Simulation summary

initially bare Rh(111), after adsorbing 16.1 Cl per nm², 0.75 nm² cell
functional: r2SCAN+rVV10
remark: a rebuilt layer, which a real surface needn't reach; r2SCAN+rVV10's magnetism here may be an artefact; this method missed its lab check on level shifts
work function (WF): 7.22 eV
modification-induced work function change, ΔΦ: 1.98 eV

tungsten carbide in P$\bar{6}$m2, hexagonal, freestanding (0001) thin film (t = 1.28 nm), 9 atomic layers, both faces W-terminated, with 6.8 O atoms/nm² adsorbed in an ordered layer on the top face
functional: DFT-r2SCAN
remark: this method missed its lab check on elements' work functions
average work function of the top and bottom surfaces: 5.29 eV

(100) face of cubic TaN carrying 7.8 adsorbed hydrogen atoms per nm², with no adsorbates beforehand, 0.77 nm² cell
functional: r2SCAN+rVV10
remark: a rebuilt layer, which a real surface needn't reach; r2SCAN+rVV10's magnetism here may be an artefact; the starting surface has a lower form
work function (WF): 3.51 eV
modification-induced work function change, ΔΦ: 0.38 eV

W(110) precovered with 0.5 ML O in threefold hollow sites (2×1), with 3.5 F/nm² then adsorbed, 1.13 nm² cell
functional: r2SCAN+rVV10
remark: this method missed its lab check on level shifts
work function (WF): 5.51 eV
modification-induced work function change, ΔΦ: 0.39 eV

Ru in P63/mmc, free-standing 0.68 nm thick (11-20) film, 5 atomic layers, with 5 H atoms/nm² adsorbed in an ordered layer on the top face
functional: DFT-r2SCAN
remark: this method missed its lab check on elements' work functions; magnetic here, unlike the bulk, perhaps spuriously
average work function of the top and bottom surfaces: 4.64 eV